First-principles data

crystal, functional, remark, result
reaction W((CH3)3CN)2(N(CH3)2)2(g) + 5 SiH2Cl2(g) → WSi2(s) + 2 CH3C(CH2)CH3(g) + 2 CH3NCH2(g) + 3 SiCl2(g) + 2 H2(g) + 4 HCl(g) + 2 NH3(g), optB88-vdW//rev-vdW-DF2, "this method missed its lab check, putting depositions too far uphill", electronic energy of reaction 9.49 eV; Gibbs free energy of reaction at 200 °C and 1 bar partial pressure of each gas 2.81 eV; Gibbs free energy of reaction at 300 °C and 1 bar partial pressure of each gas 1.53 eV; Gibbs free energy of reaction at 400 °C and 1 bar partial pressure of each gas 0.24 eV
the reaction SiH* → H* + Si* on Co(0001), optB88-vdW//rev-vdW-DF2, the same calculation in rev-vdW-DF2 missed its lab check; the saddle is mainly another motion than the bond's breaking, "intrinsic activation energy of the surface step, from the adsorbed reactant 0.51 eV"